{"formula": "Li2O4Rb2Si", "sg": "No. 12", "xc": "optB88-vdW", "conduction-band effective mass [m₀]": 0.37}